Simulation summary

crystal	case	functional	remark	He ion energy at which the maximum energy transfer equals the threshold recoil energy [eV]	Ne ion energy at which the maximum energy transfer equals the threshold recoil energy [eV]	Ar ion energy at which the maximum energy transfer equals the threshold recoil energy [eV]	Kr ion energy at which the maximum energy transfer equals the threshold recoil energy [eV]	Xe ion energy at which the maximum energy transfer equals the threshold recoil energy [eV]	incident e⁻ energy at the onset of ejection by direct momentum transfer [keV]
surface obtained by adding 1.7 HF units per nm² to clean Si(100) with p(2×2) dimer buckling	recoil ejection of F from the surface, kick along the outward normal to the F atom, which has 1 F-Si bond to the surface and is outermost, 1.18 nm² cell at 0 K	r2SCAN molecular dynamics	this method missed its lab check on differences between elements' cohesive energies; from the kinematics of one elastic head-on hit from behind, so not a sputtering threshold	11.7	6.72	7.68	11.1	15.2	55.1
Cl/Cu(110) at a coverage of 8.4 atoms/nm²	recoil ejection of Cl from the surface, kick along the outward normal to the Cl atom, which has 2 Cl-Cu bonds to the surface and is outermost, 0.72 nm² cell at 0 K	r2SCAN molecular dynamics	this method missed its lab check on differences between elements' cohesive energies; from the kinematics of one elastic head-on hit from behind, so not a sputtering threshold	10.6	4.18	3.88	4.62	5.77	59.0